## triclinic Mg₃Ti₂O₇ in #2
r2SCAN results
formation energy per atom: -3.13 eV per atom

## orthorhombic SrHgS₂ in #62
r2SCAN results
formation energy per atom: -1.33 eV per atom

## orthorhombic VSi₃ in #63
r2SCAN results
formation energy per atom: 0.14 eV per atom

## CsK2Sc9Te12 in C2/m
r²SCAN+rVV10 results
formation energy per atom: -1.42 eV per atom

## tetragonal SrNi₂AlSi in #129
r2SCAN results
formation energy per atom: -0.57 eV per atom

## RhSb2 in P21/c
rev-vdW-DF2 results
formation energy per atom: -0.42 eV per atom

## triclinic AlTcSi₂₃O₄₇ in #1
r2SCAN results
formation energy per atom: -2.89 eV per atom

## YCo2Si2 in I4/mmm
r2SCAN results
formation energy per atom: -0.76 eV per atom

## monoclinic Ho₂Te₃ in #12
r²SCAN+D4 results
formation energy per atom: -1.61 eV per atom

## orthorhombic VCrB₈ in #47
r2SCAN results
formation energy per atom: -0.29 eV per atom

## tetragonal Nd₁₀SiO₄(AsO₄)₉ in #82
r2SCAN results
formation energy per atom: -2.61 eV per atom

## BaSrSiS4 in Pnma
r2SCAN results
formation energy per atom: -1.84 eV per atom

## RbBa4Nb11O22 in P4/mmm
r2SCAN results
formation energy per atom: -2.81 eV per atom

## tetragonal TaTe₄ in #130
r2SCAN results
formation energy per atom: -0.29 eV per atom

## tetragonal Sc₂Hf₈Sn₂N₉ in #123
r2SCAN results
formation energy per atom: -1.64 eV per atom

## rhombohedral Ba₇Bi₇O₁₈ in #148
r²SCAN+U results
formation energy per atom: -2.12 eV per atom

## tetragonal ordered CdTe₀.₅Se₀.₅ in #115
HSE06 results
formation energy per atom: -0.66 eV per atom

## orthorhombic MoAlGe in #22
r2SCAN results
formation energy per atom: -0.24 eV per atom

## rhombohedral (C₂H₆)(S₁₂) in #166
r²SCAN+rVV10 results
formation energy per atom: -0.08 eV per atom

## monoclinic W₂NiPt₃ in #12
r2SCAN results
formation energy per atom: -0.16 eV per atom

## Be4ThN4 in Cmmm
r2SCAN results
formation energy per atom: -1.33 eV per atom

## Ba2La2Bi3 in P1
r²SCAN+rVV10 results
formation energy per atom: -1.18 eV per atom

## orthorhombic Sr₂Ni₂SiP in #36
r2SCAN results
formation energy per atom: -0.78 eV per atom

## rhombohedral RbNa₂Cu₃P₂ in #166
r2SCAN results
formation energy per atom: -0.42 eV per atom